## orthorhombic Ag3PSe4 (space group Pmn21), substitutional Cr impurity at the P site, site fraction 1/4
r2SCAN meta-GGA results
substitution energy E_sub: -0.3 eV

## Mg3Pb4S3Se4 (space group Cm), Sb substituting for Se (site 4 of 4), 1 in 12
SevenNet-l3i5 (machine-learned potential) results
substitution energy E_sub: 1.8 eV